{"compound": "amorphous HfO2 with 6.7 OH per nm²", "system": "tetrakis(dimethylamido)hafnium adsorbed on a full inhibitor layer of 1,3-dimethylimidazol-2-ylidene (bound by IMe + H* → C5H9N2*; 0.8 per nm²), 1.19 nm² cell", "method": "optB88-vdW//r2SCAN+rVV10", "remark": "not checked against measurements; crowded by its periodic images; one patch of a glass that a learned potential made", "molecular E_ads, negative for exothermic adsorption [eV]": -2.13}
{"compound": "amorphous In-Ga-Zn-O (In:Ga:Zn = 5:1:3)", "system": "Ga atom (bonded to 5 O at 1.87 to 2.07 Å), defect-free, quenched sample 3", "method": "HSE06 on r2SCAN geometries", "remark": "such values missed their lab check; a learned potential made the glass", "⁷¹Ga quadrupolar coupling constant C_Q [MHz]": -11.5}
{"compound": "α-In2Se3 homobilayer in the AbBcA BaCcB configuration with both tetrahedrally coordinated sides at the outer surfaces", "system": "at +4% biaxial strain, sites lettered from the bottom, anions in capitals", "method": "rev-vdW-DF2", "remark": "not checked against measurements; rough, as the gap is nearly or fully closed; sensitive to the choice of valence shells", "interlayer distance between facing atomic planes [Å]": 2.799}
{"compound": "otherwise clean (110)-oriented GaAs surface", "system": "reaction AsH2* → AsH* + H* (decomposition of an adsorbed fragment; the group's H moves to a surface As atom that is three or more bonds from its site, and its As atom bonds to a surface As atom that is three or more bonds from its site) at two bonded surface atoms (Ga-AsH2 and As-H), 1.35 nm² cell", "method": "RPBE//r2SCAN+rVV10", "remark": "r2SCAN+rVV10 missed its lab check on barriers; a lower path may exist", "activation barrier [eV]": 1.55, "reverse barrier [eV]": 0.05}
{"compound": "H2* ⟶ 2 H* on Al3Ti(110) with Al termination", "method": "rev-vdW-DF2", "remark": "this method missed its lab check; DFT didn't follow the whole path", "activation barrier relative to the adsorbed reactant [eV]": 0.45, "transition-state energy referenced to the vapour-phase reactant [eV]": 0.40}
{"compound": "CH3CH* → CH3C* + H* on Mo(321)", "method": "rev-vdW-DF2", "r(C···H) of the scissile bond in the transition structure [Å]": 1.37, "abs(ν_imag) at the TS, rigid slab [cm⁻¹]": 501, "net Bader charge of the adsorbate at the transition state [e]": -0.96, "zero-point energy contribution to the forward activation barrier [eV]": -0.11}
{"compound": "a-SiO2 slab with 4.1 surface OH per nm²", "system": "bis(ethylcyclopentadienyl)ruthenium adsorbed on a full inhibitor layer of benzotriazole (bound by benzotriazole + OH* → C6H4N3* + H2O; 2.1 per nm²), 1.45 nm² cell", "method": "r2SCAN+rVV10", "remark": "one patch of a glass that a learned potential made; the slab has a lower form", "shortest distance from the molecule's H to an inhibitor's C [Å]": 2.60, "Δz of the precursor's Ru from the undisturbed layer's top heavy atom, positive above it [Å]": 0.4, "net charge of the adsorbed molecule by Bader charge analysis [e]": 0.01}
{"compound": "solid Ga2(C4H10N2O2)(iPr)4 (C4H10N2O2 has SMILES CN([O-])CCN(C)[O-])", "system": "molecular crystal, space group P-1, 2 formula units per primitive cell", "method": "rev-vdW-DF2", "mass density [g/cm^3]": 1.360}
{"compound": "the gas-phase oxidative addition IrCl(CO)3 + SiH4 → IrH(SiH3)Cl(CO)3", "method": "transition-state theory with Eckart tunneling on r2SCAN-D4//ωB97X-D3(BJ)", "remark": "the same calculation in ωB97M-V missed its lab check on rates; may be far slower at low pressure", "log10 k at 100 °C (high-pressure limit, k in cm³ molecule⁻¹ s⁻¹)": -14.2, "log10 k at 200 °C (high-pressure limit, k in cm³ molecule⁻¹ s⁻¹)": -13.9, "log10 k at 300 °C (high-pressure limit, k in cm³ molecule⁻¹ s⁻¹)": -13.7, "log10 k at 400 °C (high-pressure limit, k in cm³ molecule⁻¹ s⁻¹)": -13.6}
{"compound": "O1 Zn1", "system": "N(O)-N(O), charge -1, spin 1/2, about Cs symmetry, nucleus: Zn with 1 N at 1.94 Å and 3 O at 1.99 to 2.02 Å, 1.94 Å from the atom with the most spin, mean of 2 alike", "method": "PBEsol on HSE06 geometries", "remark": "the isotropic part lacks core polarization", "isotropic hyperfine coupling constant of ⁶⁷Zn [MHz]": 4.78, "axial hyperfine parameter b(⁶⁷Zn) (where A∥ = a + 2b) [MHz]": 3.28}
{"compound": "amorphous HfF4", "system": "reaction HfBr* + F* + HBr(g) → HfBr2* + HF(g) at a top Hf atom (originally bonded to 6 F), 1.39 nm² cell", "method": "RPBE//r2SCAN+rVV10", "remark": "not checked against measurements; one site of one small amorphous model", "energy of reaction for ligand uptake [eV]": 0.50}
{"compound": "the gas-phase dissociative ionization e⁻ + OtBu → tBu⁺ + O + 2 e⁻", "system": "parent molecule: tert-butoxyl radical", "method": "PBE0-D3(BJ)//ωB97X-D3(BJ)", "remark": "not checked against measurements", "Eth (thermochemical, 0 K) [eV]": 10.60}
{"compound": "gaseous Cu(hfac)2(C2H4)", "system": "hfac: hexafluoroacetylacetonato", "method": "ωB97M-V//PBE0-D3(BJ)", "spin multiplicity of the ground state": 2}
{"compound": "amorphous AlOF", "system": "ligand transfer F* + Si(CH3)4 → CH3* + SiF(CH3)3, which hands CH3 to a top Al atom (originally bonded to 4 F and 2 O), 1.39 nm² cell", "method": "HSE06-D3(BJ)//r2SCAN+rVV10", "remark": "not checked against measurements; one site of one small amorphous model; the starting site has a lower form", "energy of adsorption before the reaction step (negative if bound) [eV]": -0.70, "final-state energy before desorption, relative to the separated reactants [eV]": 0.41}
{"compound": "MnP-type PtSi(010) under a thin melt-quenched TiN layer", "system": "layer of 43 atoms per nm², mean of 2 samples, 134 Å² surface cell", "method": "DFT (r2SCAN)", "remark": "a learned potential made the layer", "mean Pt–N bond distance across the interface between added atoms and substrate [Å]": 2.26, "mean Pt–Ti bond distance across the interface between added atoms and substrate [Å]": 3.02, "mean Si–N bond distance across the interface between added atoms and substrate [Å]": 1.77, "mean Si–Ti bond distance across the interface between added atoms and substrate [Å]": 2.76}
{"compound": "Si", "space_group": "Fd-3m, No. 227", "system": "periodically ordered alloy containing 1 Bi_Si per 16 Si lattice sites, neutral Si15Bi cell of symmetry F-43m, in tension along [111], other stresses relaxed", "method": "RPBE", "Cauchy stress at 15% tensile strain [GPa]": 13.1, "Cauchy stress at 16.4% tensile strain [GPa]": 13.1, "Cauchy stress at 17.5% tensile strain [GPa]": 13.1, "Cauchy stress at 18.8% tensile strain [GPa]": 12.9, "Cauchy stress at 20% tensile strain [GPa]": 12.1}